Calculated properties

NiSi2 (Fm-3m), interstitial Ge / optB86b-vdW on r2SCAN geometries (remark: not checked against measurements; it pushes an atom of Si off its site) / dissolution energy of Ge, referenced to bulk Ge: 4.02 eV
hydroxylated (010) surface of β-Ga₂O₃ with OH densities of 5.8 nm⁻² (terminal) and 5.8 nm⁻² (bridging), surface O atom (bonded to H and Ga, and to Al of the adsorbate; 0.1 Å below the adsorbate-free surface's top heavy atom; one of 2 alike) beside the adsorbed product of the step O-H* + AlMe3 → O-AlMe2* + CH4, θ = 0.73 nm⁻² / HSE06 ΔSCF on r2SCAN+rVV10 geometries (remark: its lab check passed, but had no case like this; the product may have lower forms) / O 1s BE (vs. E_vac of the adsorbate-free surface, one-point calibration to experiment): 536.74 eV / O 1s binding energy shift relative to the substrate peak: 0.98 eV
extra Ag atom in amorphous SiOₓ with x = 1.5, lowest-energy site per supercell, averaged over supercells / HSE06 on r2SCAN geometries (remark: not checked against measurements; the glass is a bond-switching model; charge or spin leaves the guest in some cells) / (1+/0) CTL above the VBM: 2.00 eV / acceptor ionization energy (0/1-): 2.68 eV
alpha-GaN, N-Mn pair (Nᵢ–Mn_Ga), charge +1, spin 2, about Cs symmetry, nucleus: Ga with 4 N at 1.93 to 1.96 Å, 3.22 Å from the atom with the most spin, mean of 2 alike / r2SCAN on HSE06 geometries (remark: a state with opposed spins is lower; not HSE06's ground state) / CQ(⁶⁹Ga): -6.32 MHz / Voronoi spin population of the atom: 0.010 electrons
HNMe2 adsorbed on α-quartz SiO2(10-10) with 7.6 vicinal silanols per nm², coverage 0.76 per nm², reacted: C2H8N (with H from the surface, unbound) / ωB97M-V//r2SCAN+rVV10 (remark: the same calculation in r2SCAN+rVV10 missed its lab check; other products may be lower) / adsorption energy with surface reaction, referenced to the gas-phase molecule (exothermic negative): -0.89 eV
tetragonal MgZnSe₂ (No. 115), substitutional Bi on the Mg site (Bi_Mg), ordered alloy / r2SCAN+rVV10 with HSE06 band edges + a polaron self-interaction correction (remark: spin-orbit coupling matters here, and is left out; the host's gap may be too narrow) / (1+/0) CTL above the VBM: 2.06 eV / donor ionization energy (1+/0): 0.88 eV
polar orthorhombic (Pca21) ZrO₂ with Si on 3.12% of the cation sites and Ti on 3.12% of the cation sites, fully relaxed, one Zr₃₀SiTiO₆₄ special quasirandom structure (SQS), single-domain, x_1 along the long axis and x_3 along P, with P referenced to fluorite / r2SCAN+rVV10 (remark: the polar phase is strongly distorted; functionals disagree widely) / piezoelectric tensor component e33 at fixed internal coordinates: 0.50 C/m2 / e33 − e33^(0), with e33^(0) the clamped-ion term: -2.89 C/m2
the reaction Al(N(CH3)2)Cl2* → Al(N(CH3)2)Cl* + Cl* on Al/Cu-terminated θ-CuAl2(101) / RPBE//rev-vdW-DF2 / activation barrier relative to the adsorbed reactant: 0.43 eV / energy of the activated complex relative to the reactant in the gas phase: -0.52 eV
atom of tungsten replacing aluminum at the coincidence interface joining the (110) face of NiAl to the (0001) face of ruthenium, most stable solute site, one solute atom every 0.93 nm², 8:15 match of surface cells, rotated 30°, Ru strained -0.2% and -2.2% in-plane / r2SCAN meta-GGA (remark: an idealized interface, with no sites tried inside the Ru) / r_min(W–Ru) measured from the solute: 2.38 angstrom / r_min(W–Ni) measured from the solute: 2.46 angstrom / r_min(W–Al) measured from the solute: 2.81 angstrom / Bader charge of the tungsten solute: 0.62 e / volume of the Voronoi polyhedron around the W solute: 12.8 Å3
β-Si₃N₄, Mg-C pair (Mg_Si–C_Si), charge -1, spin 1/2, about C1 symmetry, nucleus: Si with 4 N at 1.68 to 1.75 Å, 3.24 Å from the atom with the most spin / HSE06 hybrid DFT / Voronoi spin population of the atom: 0.004 electrons / integrated s spin density inside the atomic PAW sphere: -0.001 electrons / local p-channel spin population (PAW-sphere projection): -0.001 electrons / atomic d spin population ρd (PAW sphere): 0.004 electrons
otherwise clean Si(001)-2×1, reaction CH2* → CH* + H* (decomposition of an adsorbed fragment; the group's H moves to a surface Si atom that is two bonds from its site) bridging the two atoms of one dimer (Si and Si), 2.36 nm² cell / RPBE//r2SCAN+rVV10 (remark: r2SCAN+rVV10 missed its lab check on barriers) / Ea,rev: 1.35 eV
amorphous multicomponent oxide with In, Ga and Zn cations in a mole ratio of 3:2:1, O atom (bonded to 1 In and 2 Ga; 3.91 Å from the defect) at interstitial H (charge +1; as a hydroxyl; nearest metals Ga at 2.4 Å, Zn at 2.4 Å, Zn at 2.6 Å, In at 2.6 Å and In at 2.7 Å) / LAK on r2SCAN geometries (remark: such values missed their lab check; a learned potential made the glass) / ¹⁷O quadrupole coupling constant (C_Q): 4.15 MHz
bixbyite In2O3 (Ia-3), Se on O's site, charge +1, spin 1/2, about C1 symmetry / PBEsol on HSE06 geometries (remark: this charge is never the stable one) / total spin-up minus spin-down population of the In atoms: 0.06 electrons / total spin-up minus spin-down population of the O atoms: 0.57 electrons / total spin-up minus spin-down population of the Se atoms: 0.37 electrons
twin boundary on (426̄1) in WC-type TaN / r2SCAN meta-GGA (remark: not checked against measurements) / separation energy: 3.63 J/m^2
cubic PtAl₂ (No. 225), substitutional Au on the Al site (Au_Al) / r2SCAN meta-GGA / partial charge on gold from Bader analysis: -0.62 e / local magnetic moment on Au: 0 Bohr magnetons / relaxation volume ΔV_rel: 3.7 Å3 / shortest gold-platinum distance: 2.69 angstrom / shortest gold-aluminum distance: 2.92 angstrom
Si-N cleavage reaction in silicon nitride wet etching by aqueous OH⁻ (model cluster Si(NH₂)₃-NH₂), explicit solvation by 6 further H2O, 1 mol dm⁻³ etchant, by an associative mechanism / PBE0-D3(BJ)/SMD//B3LYP-D4 (remark: this method missed its lab check; ωB97M-V's Si-N barriers are far below those from measured etch rates) / maximum Gibbs energy rise from the reactants or any minimum to a later transition state at 25 °C: 50.7 kJ/mol / per-bond log10 TST rate (rate in s⁻¹) for 1 M etchant at T = 25 °C: 3.9
A-La₂O₃, substitutional Ge on the La site (Ge_La), total spin moment of 0 μB in the +1 charge state and 1 μB in the 0 charge state / HSE06 hybrid DFT (remark: one charge is never the lowest (negative U); the host also self-traps holes; such values missed their lab check) / FWHM at 0 K of the luminescence from hole capture by a centre of charge 0: 0.61 eV
the aqueous cleavage of the Si-O bond of Si(CH2SiH3)(OH)2-OSiH3 (a cluster model of a low-k film or a silane's monolayer) by water (helped by H3PO4), 3 further explicit waters, etchant at 1 mol/L, an alternative to the lowest path found, associative path / ωB97M-V/C-PCM//B3LYP-D4 (remark: this method missed its lab check) / maximum Gibbs energy rise from the reactants or any minimum to a later transition state at 25 °C: 106.5 kJ/mol
AlN with dual cation substitution by Ca (16.7%) and Si (16.7%) in the layered-hexagonal (h-BN-type) phase, layers held planar, in-plane lattice fixed to that of wurtzite (0001) at -1% biaxial strain, one Al₃₂Ca₈Si₈N₄₈ special quasirandom structure / r2SCAN+rVV10 (remark: not checked against measurements) / cell length a: 3.149 angstrom / c lattice parameter: 5.009 angstrom
the reaction TaF5* → TaF4* + F* on Al-terminated Al3Ta(110) precovered with 2.9 I per nm², 1.4 nm² cell / harmonic transition-state theory on rev-vdW-DF2 (remark: this method missed its lab check on clean surfaces' barriers; an adsorbed state may be short-lived) / log10 kf(200 °C) in s⁻¹: 12.0 / log10 kf(300 °C) in s⁻¹: 12.1 / log10 kf(400 °C) in s⁻¹: 12.2
wurtzite AlN (No. 186), H-B pair (Hᵢ–B_Al), N↑ − N↓ equivalent to 1 μB at q = 0 and 0 μB at q = -1, higher-lying local minimum at q = -1 / DD-r2SCAN (remark: one charge is never the lowest (negative U); such values missed their lab check) / E(q = 0, Req of q = -1) − E(q = 0, Req of q = 0): 1.44 eV / Huang–Rhys factor S for relaxation in charge state 0 from the geometry of charge state -1: 22 / effective mode energy in charge state 0, one-dimensional 0/-1 configuration coordinate: 61 meV / E(q = -1, Req of q = 0) − E(q = -1, Req of q = -1): 1.19 eV / Huang–Rhys factor S for relaxation in charge state -1 from the geometry of charge state 0: 16 / effective mode energy in charge state -1, one-dimensional 0/-1 configuration coordinate: 70 meV
unsupported (100) nanosheet comprising 6 cationic layers of orthorhombic Pbcn-Hf₀.₅Zr₀.₅O₂, indexed with a = 4.9 Å, b = 5.7 Å, c = 5.2 Å, alternating Hf/Zr layers, coverage of 1 HF per 30 Å² surface cell on each side / LDA on r2SCAN+rVV10 geometries (remark: not checked against measurements) / specific surface energy (mean of both faces, relative to the crystal and free HF at 0 K): 0.6 J/m^2 / relative energy (references: bulk monoclinic P21/c and free HF, 0 K): 380.7 meV per cation / relative energy of the parent bulk polymorph, referenced to bulk monoclinic P21/c: 194.4 meV per cation
cubic In₃AlAs₄ (No. 215), substitutional Au on the Al site (Au_Al), ordered compound, μi set to the pure elements / r2SCAN+rVV10 with HSE06 band edges (remark: a lower state may be missing; not checked against measurements) / defect formation energy at mid-gap: 2.79 eV / stable charge state q at midgap EF: 0.00 e
thermal ALD of CoSi2 on Co/Si-terminated CoSi2(110) from Co(iPr-dad)2, then SiH4, doses: 10 Pa for 2 s then 100 Pa for 10 s, with 5 s purges, iPr-dad: 1,4-diisopropyl-1,4-diazabutadiene / a mean-field microkinetic model on r2SCAN+rVV10//rev-vdW-DF2 (worse than guessing on published processes) (remark: this model missed its lab check; the model has no sink for the precursor's carbon, so any that stays limits growth; no growth of CoSi2, with solid Si3N4 favoured; that may be false, as this functional puts deposition too far uphill) / net Co deposition per ALD cycle at 400 °C: 0.00 atoms/nm² / net Si deposition per ALD cycle at 400 °C: 0.00 atoms/nm²
the aqueous oxidation of the Si-H bond of SiF3-H by ClO⁻, 3 further explicit waters, etchant at 1 mol/L, multistep oxidation / r2SCAN-D4/SMD//B3LYP-D4 (remark: this method missed its lab check; no saddle was found, so a constrained structure stands in for it) / first transition-state free energy referenced to the reactants at infinite separation (silicon–oxygen bond formation, 25 °C): 28.3 kJ/mol
a single Al adatom on Au(111) under 3% of biaxial compression / transition-state theory on PBEsol with r2SCAN+rVV10's prefactor (remark: not checked against measurements; only a scale, as the barrier is under 3 kT) / hopping rate per path in the easiest direction at 250 °C: 3.2e+11 s⁻¹ / hopping rate per path in the easiest direction at 400 °C: 5.5e+11 s⁻¹
amorphous In-Ga-O with In:Ga = 2:1, O atom (bonded to 3 In at 2.05 to 2.10 Å), sample 6, generated by quenching, no defect introduced / r2SCAN with semicore states (remark: such values missed their lab check; a learned potential made the glass) / ¹⁷O quadrupole coupling constant (C_Q): 4.30 MHz
first transition state encountered when aqueous F⁻ breaks the In-N bond of InCl₂(H₂O)-NHIn(OH)₂(H₂O) (a cluster representing InN), 3 further explicit waters, etchant at 1 mol/L, a path on which the metal first binds the new group; at this point: In-F forms / B3LYP-D4/C-PCM / indium–nitrogen separation along the bond to the leaving group: 2.183 angstrom / imaginary frequency magnitude: 70 cm⁻¹ / r(In–F, forming): 2.847 angstrom / angle between the incoming and leaving groups at the reaction center: 73 °
amorphous In-Ga-O with In:Ga = 3:1, In atom (bonded to 5 O at 2.02 to 2.26 Å), sample 6, generated by quenching, no defect introduced / r2SCAN with semicore states (remark: such values missed their lab check, which had only other elements; a learned potential made the glass) / C_Q(¹¹⁵In): -409 MHz
zinc-blende GaAs (F-43m), O on As's site, net spin 1 μB at charge 0 and 0 μB at charge -1 / HSE06 hybrid DFT (remark: one charge is never the lowest (negative U); one vibration describes it poorly; such barriers missed their lab check, and real ones can be far lower) / classical activation energy for electron capture at charge 0, from the CC diagram: 0.03 eV
4H-SiC (P63mc), Cl on C's site next to P on Si's site, 4H polytype, charge -1, spin 1/2, on the hexagonal site of C and the quasi-cubic site of Si, about C1 symmetry, nucleus: Cl with 2 Si at 2.11 to 2.41 Å, part of the defect, 2.41 Å from the atom with the most spin / HSE06 hybrid DFT / ³⁵Cl nuclear quadrupole coupling constant e²qQ/h: -24.5 MHz / EFG asymmetry parameter η: 0.62 / Voronoi spin population of the atom: 0.021 electrons / integrated s spin density inside the atomic PAW sphere: 0.003 electrons / local p-channel spin population (PAW-sphere projection): 0.011 electrons / atomic d spin population ρd (PAW sphere): 0.002 electrons
LaF3(0001), reaction La(PEt3)* + 3 F* → La vacancy + LaF3(PEt3)(g) at a top La atom (originally bonded to 9 F), 1.33 nm² cell / RPBE//r2SCAN+rVV10 (remark: not checked against measurements) / etch product desorption energy: 2.24 eV